DFT results

r²SCAN gives Ca2RhHfO6 (P21/c) a d ln M/d ln V of 0.11 and a modulus of hydrostatic compression of 180 GPa.